When LiLa5S8 (I-4) is calculated with HSE06, the theoretical band gap is 2.77 eV.